Task: estimate the SevenNet-0+D3(BJ) (machine-learned potential) result for orthorhombic chromium(II) iodide (remark: doubtful: it relaxed to a cell whose proportions differ from the given one's by over 8%).
Answer: compression modulus 24 GPa

Q: What does SevenNet-0 (machine-learned potential) give for Ca3Ta2O3S4 in P6_3?
A: The lowest optical phonon frequency at Γ (imaginary shown as negative) is 54.13 cm-1.

Q: What does revTPSS give for LaSnO2Br in I4mm?
A: The E_form is -2.35 eV/atom.

Q: What does DFT-r2SCAN give for GdScCu4 in Pmma (remark: doubtful: it includes the strain energy of another functional's geometry)?
A: The energy relative to the Pmna ordering is -7.292 meV per atom.

Q: What does EAM (force field) give for CoPt2Cu in P4/mmm?
A: The average volume per atom is 12.9 A^3/atom.

Task: estimate the DFT-r2SCAN result for Pt2CuSi in Fmmm.
Answer: average volume per atom 13.7 A^3/atom

Q: What does SevenNet-l3i5 (machine-learned potential) give for Co2As in I4/mmm?
A: The G_VRH is 43.69 GPa, the Hill Young's modulus EH is 119.8 GPa, the maximum zone-centre vibrational frequency of the computational cell is 264.3 cm-1, the polycrystalline Poisson's ratio ν (Hill average) is 0.371, the speed of sound (longitudinal, polycrystalline) is 5.148 km/s and the aggregate shear-wave velocity VS is 2.330 km/s.

Task: estimate the PET-OMat-S (machine-learned potential) result for PbMoSe4 in P-1 (remark: doubtful: it relaxed to a cell whose proportions differ from the given one's by over 8%).
Answer: average volume per atom 27.2 A^3/atom